Simulation summary

Q: What does r2SCAN+SOC give for Sn at the Pb position (Sn_Pb) in La5Pb3Sb in P6_3/mcm (8.33% Sn-doped)?
A: The D(E) averaged from about 0.4 eV below to about 0.4 eV above EF is 0.724 states/eV per atom.